Simulation summary

Formula & Symmetry & Case & Functional & Remark & Result & measured \\
\hline
triclinic Be6Nb8V & P1 & dopants on nearby sites & DFT-r2SCAN & - & average DOS within approximately ±0.4 eV of the Fermi level 0.923 states/eV per atom; pair interaction energy (negative = attractive) 0.240 eV & - \\
tetragonal V3Te2 & I4/mmm & neutral tellurium vacancy, simulation box of 25 atoms & DFT-r2SCAN & - & average DOS within approximately ±0.4 eV of the Fermi level 0.723 states/eV per atom & - \\
monoclinic Hf2InTe4 & P2/m & - & optB88-vdW & - & average DOS within approximately ±0.4 eV of the Fermi level 0.451 states/eV per atom & - \\
tetragonal Hf3Ge2 & P4/mbm & - & BLYP & - & average DOS within approximately ±0.4 eV of the Fermi level 0.683 states/eV per atom & - \\
Mn2CoS3O3 & Cm & - & DFT-HSE06 & - & average DOS within approximately ±0.4 eV of the Fermi level 0.221 states/eV per atom; electron spin polarization in an energy window around E_F 52.39 %; maximum atom-resolved spin moment 2.991 μ_B & - \\
triclinic Ag5Sn2 & P-1 & zinc substitutional on silver (next to 8 Ag and 4 Sn), 1-in-20 replacement & DFT-PBEsol & - & average DOS within approximately ±0.4 eV of the Fermi level 0.298 states/eV per atom & - \\
CaGe2P2 & R-3m & Sn substituting for Ge, 1 in 14 & DFT-HSE06 & - & average DOS within approximately ±0.4 eV of the Fermi level 0.080 states/eV per atom & - \\
orthorhombic BaCu2Ga5 & Immm & - & DFT (LDA) & - & average DOS within approximately ±0.4 eV of the Fermi level 0.320 states/eV per atom & - \\
SrSc2FeO6 & R-3 & - & DFT-r2SCAN & - & average DOS within approximately ±0.4 eV of the Fermi level 0.276 states/eV per atom; electron spin polarization in an energy window around E_F 99.75 %; maximum atom-resolved spin moment 3.425 μ_B & - \\
orthorhombic Y3GaO & Cmcm & - & r2SCAN+rVV10 & - & average DOS within approximately ±0.4 eV of the Fermi level 0.671 states/eV per atom & - \\
Ti3Nb13 & Amm2 & - & rev-vdW-DF2 & - & average DOS within approximately ±0.4 eV of the Fermi level 1.514 states/eV per atom & - \\
hexagonal Ni3Sn & - & indium substitutional on tin, 1-in-6 replacement & DFT-HSE06 & doubtful: the average over energy may be far from the value at the Fermi level itself, and can even change the other way & average DOS within approximately ±0.4 eV of the Fermi level 0.411 states/eV per atom & - \\
orthorhombic Ag5Al & Pmmn & neutral silver vacancy (site 2 of 3), simulation box of 24 atoms & optPBE-vdW & - & average DOS within approximately ±0.4 eV of the Fermi level 0.303 states/eV per atom & - \\
Hf2CrN3 & P-3m1 & Co substituting for Cr, 1 in 8 & DFT-PBEsol & - & average DOS within approximately ±0.4 eV of the Fermi level 0.264 states/eV per atom; electron spin polarization in an energy window around E_F -34.34 %; net magnetic moment of the simulation cell (spin only) 15.98 μ_B; maximum atom-resolved spin moment 2.016 μ_B & - \\
monoclinic MnCoFe2Pt4Pd2Ni2 & Pm & - & DFT-r2SCAN & - & average DOS within approximately ±0.4 eV of the Fermi level 0.711 states/eV per atom; electron spin polarization in an energy window around E_F -48.07 %; maximum atom-resolved spin moment 3.880 μ_B & - \\
orthorhombic CaMgCu & Pbcm & indium substitutional on magnesium, 1-in-8 replacement & DFT-r2SCAN & - & average DOS within approximately ±0.4 eV of the Fermi level 0.480 states/eV per atom & - \\
CsCl-type RuSi & Pm-3m & Cu substituting for Si, 1 in 16 & r2SCAN+SOC & - & average DOS within approximately ±0.4 eV of the Fermi level 0.216 states/eV per atom & - \\
orthorhombic Y2Rh2Zn & Immm & aluminum substitutional on zinc, 25% Al-doped & DFT-PBEsol & - & average DOS within approximately ±0.4 eV of the Fermi level 0.539 states/eV per atom & - \\
rhombohedral Si6C & R3m & sulfur substitutional on carbon (site 1 of 2), 1-in-8 replacement & DFT-HSE06 & - & average DOS within approximately ±0.4 eV of the Fermi level 0.024 states/eV per atom & - \\
hexagonal BaSr2Ga2Al3 & P6_3/mmc & thallium substitutional on gallium, 1-in-8 replacement & DFT-HSE06 & - & average DOS within approximately ±0.4 eV of the Fermi level 0.318 states/eV per atom & - \\
L10 NiFe & P4/mmm & - & DFT-PBEsol & - & average DOS within approximately ±0.4 eV of the Fermi level 0.839 states/eV per atom; electron spin polarization in an energy window around E_F -20.22 %; maximum atom-resolved spin moment 2.572 μ_B & Fe0.5Ni0.5 (alloy, Fm-3m): ordered moment 2.54 μB (single crystal, for Fe, 300 K, disordered, neutron scattering) \\
cubic tungsten (W) & Pm-3n & substitutional lanthanum dopant (12-fold site), 12.5% La-doped & DFT-HSE06 & - & average DOS within approximately ±0.4 eV of the Fermi level 0.698 states/eV per atom & - \\
tetragonal LaAg6Al2 & P4/mmm & - & vdW-DF3-opt1 & - & average DOS within approximately ±0.4 eV of the Fermi level 0.440 states/eV per atom & - \\
rhombohedral Co3CuS8 & R-3 & tellurium substitutional on sulfur (next to 3 Co and 1 S), 1-in-16 replacement & DFT-HSE06 & - & average DOS within approximately ±0.4 eV of the Fermi level 0.317 states/eV per atom & - \\
tetragonal Zr4In2N & I4_1/amd & - & DFT-r2SCAN & - & average DOS within approximately ±0.4 eV of the Fermi level 0.568 states/eV per atom & - \\
Ti3AlP & Cmcm & - & BEEF-vdW & - & average DOS within approximately ±0.4 eV of the Fermi level 0.869 states/eV per atom & - \\
Ti3Si & Pm-3n & - & vdW-DF-C09 & - & average DOS within approximately ±0.4 eV of the Fermi level 1.423 states/eV per atom & - \\
NiAs-type nickel polonide & - & neutral polonium vacancy, simulation box of 32 atoms & AM05 & - & average DOS within approximately ±0.4 eV of the Fermi level 0.691 states/eV per atom & - \\
tetragonal AgIn2Sn2 & I4mm & - & GAM & - & average DOS within approximately ±0.4 eV of the Fermi level 0.458 states/eV per atom & - \\
tetragonal Ra2LaMoO6 & I4/mmm & - & OFR2 & - & average DOS within approximately ±0.4 eV of the Fermi level 0.412 states/eV per atom & - \\
Pt2Al3 & C2/m & - & DFT-r2SCAN & - & average DOS within approximately ±0.4 eV of the Fermi level 0.176 states/eV per atom & - \\
trigonal tantalum diboride (TaB2) & P-3m1 & lutetium substitutional on tantalum, 1-in-18 replacement & r2SCAN+SOC & - & average DOS within approximately ±0.4 eV of the Fermi level 0.296 states/eV per atom & - \\